Calculated properties

## PbSiGe2 (P3m1), uniaxial strain ∥ [1-100]: -0.8%
PBEsol results
unit-cell parameter a: 4.140 Å
lattice constant c: 13.87 Å
density: 6.102 g/cc
nearest-neighbor distance averaged over all atoms: 2.488 Å
shortest Si–X distance (X in the first shell): 2.353 Å
longest Si bond length in the first coordination shell: 2.688 Å

## KCoF3 (P4/mmm)
PBEsol results
unit-cell parameter a: 4.004 Å
lattice constant c: 4.060 Å
density: 3.956 g/cc
nearest-neighbor distance averaged over all atoms: 2.173 Å
shortest K–X distance (X in the first shell): 2.831 Å
longest K bond length in the first coordination shell: 2.851 Å
measured: KCoF3 (perovskite, Pm-3m): density 3.82 g/cm³

## ordered MnS0.5Se0.5 (R-3m), +4.5% (0001) biaxial strain
PBEsol results
unit-cell parameter a: 3.823 Å
lattice constant c: 16.97 Å
density: 5.124 g/cc
nearest-neighbor distance averaged over all atoms: 2.586 Å
shortest Mn–X distance (X in the first shell): 2.547 Å
longest Mn bond length in the first coordination shell: 2.701 Å

## ordered Hf0.125Zr0.5Ti0.375Si (Pm)
PBE results
unit-cell parameter a: 6.832 Å
b-axis length: 3.741 Å
lattice constant c: 10.42 Å
density: 5.683 g/cc
nearest-neighbor distance averaged over all atoms: 2.558 Å
β (conventional cell): 90.23 degrees

## WFe (Cmmm), -2.4% (001) biaxial strain
PBEsol results
unit-cell parameter a: 3.054 Å
b-axis length: 4.087 Å
lattice constant c: 4.163 Å
density: 15.32 g/cc
nearest-neighbor distance averaged over all atoms: 2.551 Å
shortest W–X distance (X in the first shell): 2.551 Å

## ordered Cd0.5Hg0.5S0.5Se0.5 (P3m1), uniaxial strain ∥ [0001]: -1.6%
PBEsol results
unit-cell parameter a: 4.260 Å
lattice constant c: 6.801 Å
density: 6.589 g/cc
nearest-neighbor distance averaged over all atoms: 2.558 Å
shortest Cd–X distance (X in the first shell): 2.525 Å
longest Cd bond length in the first coordination shell: 2.613 Å

## MoTeO6 (Pmn21), -2% biaxial strain in the (010) plane
rev-vdW-DF2 results
unit-cell parameter a: 3.704 Å
b-axis length: 13.91 Å
lattice constant c: 3.733 Å
density: 5.517 g/cc
nearest-neighbor distance averaged over all atoms: 1.837 Å
shortest Te–X distance (X in the first shell): 1.835 Å

## CuInAsCl (I212121), +2% biaxial strain in the (100) plane
PBEsol results
unit-cell parameter a: 5.692 Å
b-axis length: 6.219 Å
lattice constant c: 11.04 Å
density: 4.907 g/cc
nearest-neighbor distance averaged over all atoms: 2.417 Å
shortest Cu–X distance (X in the first shell): 2.333 Å